Computed values

compound & case & functional & remark & result \\
\hline
clean Si(001)-(2×1) & reaction SiH3CH3(g) → SiH3* + CH3* (dissociative adsorption; the two halves go to the two atoms of one dimer) at whichever two nearby dimer atoms give the lowest path (bare Si and bare Si), 2.36 nm² supercell & r2SCAN+rVV10 & not checked against measurements & precursor-state adsorption energy before reaction (negative = bound) -0.61 eV; energy of reaction, from isolated reactants to product -2.34 eV \\
otherwise H-passivated Si(001)-2×1 surface & reaction SiH3CH3(g) → SiH2CH3* + H* (dissociative adsorption) at the two atoms of one dimer (bare Ge and bare Ge), 2.36 nm² supercell & RPBE//r2SCAN+rVV10 & not checked against measurements & precursor-state adsorption energy before reaction (negative = bound) 0.04 eV; energy of reaction, from isolated reactants to product -1.03 eV \\
clean m-HfO$_2$(-111) & etch step CH2F2(g) → CH2F (on 1 Hf and 1 O) + F (on 1 Hf) (CH2F2 breaking its C-F bond), 1.31 nm² supercell & RPBE//r2SCAN+rVV10 & not checked against measurements & adsorption energy of the unreacted molecule (negative = exothermic) 0.08 eV; reaction energy referenced to the separated reactants -1.22 eV \\
β-Si$_3$N$_4$(0001) terminated with 6.0 NH$_2$ and 6.0 NH groups per nm² & reaction N-GaEt2* + NH3 → N-GaEt(NH2)* + C2H6 (co-reactant's ligand exchange; following N-H* + GaEt3 → N-GaEt2* + C2H6; the grafted Ga is bonded to one N and one NH2 of the surface), 1.50 nm² supercell & ωB97M-V//r2SCAN+rVV10 & not checked against measurements & precursor-state adsorption energy before reaction (negative = bound) -0.42 eV; energy change on going from the separated reactants to the separated products -0.63 eV; E$_{rxn}$ at the most stable site found (separated products vs. separated reactants) -0.72 eV; reaction energy ΔE, separated reactants → adsorbed products (before desorption) -0.87 eV; desorption energy of the volatile product 0.24 eV \\
α-cristobalite SiO$_2$(101) terminated by 4.9 non-geminal single silanol groups per nm² & reaction O-Hf(NEtMe)3* + H2S → O-Hf(NEtMe)2(SH)* + HNEtMe (co-reactant's ligand exchange; following O-H* + Hf(NEtMe)4 → O-Hf(NEtMe)3* + HNEtMe; the grafted Hf is bonded to one O and one OH of the surface), 1.63 nm² supercell & rev-vdW-DF2//r2SCAN+rVV10 & not checked against measurements & precursor-state adsorption energy before reaction (negative = bound) -0.45 eV; energy change on going from the separated reactants to the separated products -0.17 eV; E$_{rxn}$ at the most stable site found (separated products vs. separated reactants) -0.46 eV; reaction energy ΔE, separated reactants → adsorbed products (before desorption) -0.57 eV; desorption energy of the volatile product 0.40 eV \\
H-covered (000-1) surface of GaN & reaction Mg(C5H5)2(g) + H* → MgC5H5* + C5H6(g) (exchange with a surface group; the molecule's C atom bonds to the surface group's H atom, and the rest of the molecule stays on the surface) at a surface N atom, 75% H coverage of the top-layer atoms, lateral cell area 1.05 nm² & rev-vdW-DF2//r2SCAN+rVV10 & not checked against measurements & precursor-state adsorption energy before reaction (negative = bound) -0.76 eV; energy change on going from the separated reactants to the separated products -0.02 eV; reaction energy ΔE, separated reactants → adsorbed products (before desorption) 0.35 eV \\
4H-polytype SiC(0001) otherwise covered by H & reaction H(g) + CH3* → CH4(g) (abstraction by a radical) at a surface Si atom, neighbouring Si atom carrying H, lateral cell area 0.98 nm² & HSE06-D3(BJ)//r2SCAN+rVV10 with a ωB97M-V cluster correction & not checked against measurements & precursor-state adsorption energy before reaction (negative = bound) 0.01 eV; energy change on going from the separated reactants to the separated products -0.63 eV; reaction energy ΔE, separated reactants → adsorbed products (before desorption) -0.75 eV; desorption energy of the volatile product 0.12 eV \\
mono-Cl-terminated Ge(100)-(2×1) (one Cl bonded to each dimer atom) & etch step (*Ge)2GeCl2 + Cl2(g) → (*Ge)GeCl3 + *GeCl (Cl2 breaking the Ge-Ge back bond; once the site has reacted with 1 Cl2), 1.28 nm² supercell & rev-vdW-DF2//r2SCAN+rVV10 & not checked against measurements; includes the strain of a crowded layer & adsorption energy of the unreacted molecule (negative = exothermic) -0.19 eV; reaction energy referenced to the separated reactants -2.01 eV \\
clean (100) surface of copper & etch step CH3Cl(g) → CH3 (on 2 Cu) + Cl (on 4 Cu) (CH3Cl breaking its C-Cl bond), 1.01 nm² supercell & rev-vdW-DF2//r2SCAN+rVV10 & not checked against measurements & adsorption energy of the unreacted molecule (negative = exothermic) -0.36 eV; reaction energy referenced to the separated reactants -1.36 eV \\
hydroxylated (010) surface of β-Ga$_2$O$_3$ with terminal and bridging OH densities of 5.8 and 5.8 nm⁻², respectively & reaction O-H* + MgCp2 → O-Mg(C5H5)* + CpH (first ligand exchange), 1.37 nm² supercell & HSE06-D3(BJ)//r2SCAN+rVV10 & not checked against measurements & precursor-state adsorption energy before reaction (negative = bound) -1.78 eV; energy change on going from the separated reactants to the separated products -1.38 eV; E$_{rxn}$ at the most stable site found (separated products vs. separated reactants) -1.96 eV; reaction energy ΔE, separated reactants → adsorbed products (before desorption) -2.14 eV; desorption energy of the volatile product 0.76 eV \\
amorphous-phase AlOF & ligand transfer F* + AlCl(CH3)2 → Cl* + AlF(CH3)2, which hands Cl to a top Al atom (originally bonded to 4 F and 2 O), 1.39 nm² supercell & RPBE//r2SCAN+rVV10 & not checked against measurements; one site of one small amorphous model; the starting site has a lower form & adsorption energy of the unreacted molecule (negative = exothermic) -0.41 eV; energy change of reaction, separated reactants to products after desorption 0.50 eV; reaction energy before product desorption, relative to the separated reactants -0.29 eV; energy to desorb the gaseous product 0.80 eV; reaction energy from the separated reactants to the separated products, in the surface's lowest form found 0.22 eV \\
bare Mo(110) & reaction H2 → H* + H* (dissociative adsorption), 1.12 nm² cell & r2SCAN+rVV10 & not checked against measurements & precursor-state adsorption energy before reaction (negative = bound) -0.50 eV; energy of reaction, from isolated reactants to product -1.63 eV \\